DFT results

We ran GGA-PBEsol on I_S (site 2 of 6) in Cd3Zn5S6Te2 (#156) (1 of 18 replaced) and found that its computed energy of the lowest unoccupied state relative to the highest occupied state is 0.000 eV. When O substituting for C in Nb3Al2C (P4132) (1 in 4) is calculated with r²SCAN, the computed energy of the lowest unoccupied state relative to the highest occupied state is 0.000 eV. When a neutral O vacancy (site 4 of 7) in BaCuP2O7 (P-1) (44-atom cell) is calculated with r2SCAN+D3(BJ), the computed energy of the lowest unoccupied state relative to the highest occupied state is 1.372 eV. We ran vdW-DF-C09 on Y substituting for La (16-fold site) in La3NPSb (P21/m) (1 in 12) and found that its computed energy of the lowest unoccupied state relative to the highest occupied state is 0.000 eV. When a neutral In vacancy in In4AsSb3 (I-42m) (32-atom cell) is calculated with GGA-PBEsol, the computed energy of the lowest unoccupied state relative to the highest occupied state is 0.000 eV. When As substituting for Se (site 3 of 3) in W2Se3Te (P-6m2) (1 in 18) is calculated with HSE06+D3(BJ), the computed energy of the lowest unoccupied state relative to the highest occupied state is 0.000 eV. We ran DD-r2SCANH on Co_Ag (site 1 of 2) in Ag2W2O7 (#2) (1 of 8 replaced) and found that its computed energy of the lowest unoccupied state relative to the highest occupied state is 0.137 eV, its total magnetic moment per cell is 2 μB and its maximum site-projected spin moment is 2.635 μB. When Cd_Mn in SrMnF5 (#15) (1 of 4 replaced) is calculated with CAM-B3LYP (remark: not the ground state), the computed energy of the lowest unoccupied state relative to the highest occupied state is 6.478 eV, the total magnetic moment per cell is 11 μB and the maximum site-projected spin moment is 3.383 μB. We ran r2SCAN+D3(BJ)-ATM on Y_Ti in inverse perovskite Ti3InN (1 of 24 replaced) (remark: doubtful: the moment doesn't fit the electron count, so bands are partly filled on this k-mesh) and found that its computed energy of the lowest unoccupied state relative to the highest occupied state is 0.000 eV. When Sb_Sn in TiSnSe4 (#164) (1 of 6 replaced) is calculated with r2SCAN+D3(BJ)+SOC, the computed energy of the lowest unoccupied state relative to the highest occupied state is 0.000 eV. We ran LDA on Al_In in ordered In0.25Ga0.75Sb (#156) (1 of 4 replaced) and found that its computed energy of the lowest unoccupied state relative to the highest occupied state is 0.000 eV. When N_P (next to 4 In) in In2Ga5P3Sb4 (#8) (1 of 9 replaced) is calculated with HSE, the computed energy of the lowest unoccupied state relative to the highest occupied state is 0.000 eV. We ran LDA on Cd2Hg3ZnS6 (P3m1) and found that its computed energy of the lowest unoccupied state relative to the highest occupied state is 0.000 eV. We ran RS-DDH on Sr_Nb in cation-ordered rock-salt Li3NbO4 (1 of 4 replaced) and found that its computed energy of the lowest unoccupied state relative to the highest occupied state is 3.763 eV, its total magnetic moment per cell is 3 μB and its maximum site-projected spin moment is 0.789 μB. When Te_Se (3-fold site) in Na2TaVSe4 (#187) (1 of 16 replaced) is calculated with HSE (remark: doubtful: a hybrid seldom loses a moment, so this one has probably kept a false state from its start), the computed energy of the lowest unoccupied state relative to the highest occupied state is 0.000 eV, the total magnetic moment per cell is 0.000 μB and the maximum site-projected spin moment is 2.308 μB. We ran LDA on a neutral Se vacancy (site 1 of 4) in NaCr5Se8 (C2/m) (28-atom cell) and found that its computed energy of the lowest unoccupied state relative to the highest occupied state is 0.000 eV.